First-principles data

At the r²SCAN level, a (211) slab of RuIr<sub>2</sub>Ge<sub>7</sub> (ruthenium iridium germanide) (space group I4/mmm, #139) shows a surface energy of 1.09 J/m2.
At the r²SCAN+rVV10 level, Ti7S13 (space group P321) shows a volume of 21.6 Å³/atom.
According to r²SCAN, CaLaN3 (space group Cm) has a volume of 15.3 Å³/atom.
At the r²SCAN+rVV10 level, the Cs<sub>6</sub>ZnAs<sub>2</sub>Te (0001) surface (space group R-3m, #166) shows a semilocal ionisation energy of 2.20 eV and a semilocal electron affinity of 1.05 eV.
According to HSE, LiCu<sub>3</sub>BeSi<sub>2</sub>SeS<sub>6</sub> (space group Cc, #9) has a formation energy of -0.76 eV/atom.
According to r²SCAN+rVV10, intermetallic Mg<sub>32</sub>InBi<sub>26</sub> (space group P-31m, #162) has a shear modulus of 17 GPa and a Young's modulus of 45 GPa.
At the r²SCAN level, Zr2AgZn (space group Fm-3m) shows a formation energy of -0.11 eV/atom.
According to r²SCAN, RhNb<sub>2</sub>O<sub>6</sub> (rhodium niobium oxide) (space group P4<sub>2</sub>/mnm, #136) has a bulk modulus of 221 GPa.
According to r²SCAN+rVV10, CuMgZn<sub>8</sub>S<sub>9</sub>I (space group Pmc2<sub>1</sub>, #26) has a volume of 20.7 Å³/atom.
At the r²SCAN+rVV10 level, a (11-1) slab of Cs<sub>8</sub>Pb<sub>7</sub>HgBr<sub>24</sub> (cesium lead mercury bromide) (space group P-1, #2) shows a surface energy of 0.28 J/m2.
At the r²SCAN level, intermetallic Zr<sub>6</sub>CoAu<sub>2</sub> (space group P-62m, #189) shows a shear modulus of 27 GPa and a Young's modulus of 75 GPa.
According to r²SCAN, a (13-1) slab of Cu<sub>3</sub>Mn<sub>2</sub>TaO<sub>6</sub> (copper manganese tantalum oxide) (space group C2/m, #12) has a surface energy of 0.72 J/m2.
At the r²SCAN+rVV10 level, AsPSe<sub>3</sub> (space group P2<sub>1</sub>/c, #14) shows a net magnetic moment of 0.00 μB/atom.
At the r²SCAN+U+rVV10 level, a (010) slab of Tl<sub>2</sub>W<sub>2</sub>O<sub>7</sub> (thallium tungsten oxide) (space group P2<sub>1</sub>/c, #14) shows a surface energy of 0.32 J/m2.
According to RPBE, NiB (space group Cmcm) (remark: on (111)) has a double layer's capacitance in RPBE of 14.5 μF/cm² and a potential of zero charge in RPBE of 0.42 V.
According to r²SCAN, intermetallic FeCo<sub>2</sub>Ni<sub>2</sub> (space group P-4m2, #115) has a volume of 10.9 Å³/atom.
According to r²SCAN, the intermetallic LaPt<sub>4</sub>In (111) surface (space group F-43m, #216) has a surface energy of 1.30 J/m2.
At the r²SCAN level, SmMnSb2 (space group P4/nmm) (remark: 4f moments left out; the magnetic order is undecided) shows a net magnetic moment of 0.00 μB/atom.
According to r²SCAN, Ba<sub>3</sub>SiO<sub>4</sub>(O<sub>2</sub>) (space group C2/c, #15) has a volume of 16.8 Å³/atom.
According to r²SCAN, Pb<sub>7</sub>Ti<sub>3</sub>O<sub>7</sub>I<sub>12</sub> (space group P-3, #147) has a net magnetic moment of 0.00 μB/atom.
At the r²SCAN level, a (0001) slab of Sc<sub>9</sub>Hf<sub>4</sub>Al<sub>7</sub>C<sub>16</sub> (scandium hafnium aluminum carbide) (space group R3m, #160) (remark: on the ScAl3 side of (0001), C next to Sc, H to C) shows an energy of CH4's fragments side by side in r2SCAN of 0.47 eV.
At the r²SCAN level, TlVO3 (space group Pc) shows a density of 5.75 g/cm³ and a cohesive energy of 5.15 eV/atom. When TlVO3 (Pbcm) is measured, the density is 6.09 g/cm³ (290 K).
According to revTPSS, HfNTe (space group P4/nmm) has a formation energy of -1.05 eV/atom.
At the r²SCAN level, Ag37Bi2 (space group C2/m) shows a density of 10.34 g/cm³, an energy above competing phases of 25 meV/atom, a cohesive energy of 2.82 eV/atom and a states at Fermi level of 0.26 per eV per atom.